HSE06 predicts that platinum on the cobalt site ($\mathrm{Pt_{Co}}$) in Ta$_{2}$CoSi$_{2}$ [C2/m] (1 in 6) has a ΔE$_{sub}$ of -0.37 eV.
r2SCAN gives the (100) surface of CoNi3 [Imm2] (6.1 Å film) a density of states within about 0.2 eV of the Fermi energy of 0.980 states/eV per atom, a DOS spin polarization near E$_{F}$ of -77.49 % and a maximum spin magnetic moment on a single atom of 2.183 μB.